Crystal & Space group & Method & Average volume per atom [Å³/atom] \\
\hline
HfTaNi6 & P-6m2 & MACE-MPA-0 (machine-learned potential) & 12.6 \\
CdHg2S3 & Cm & PBEsol+D3 & 24.6 \\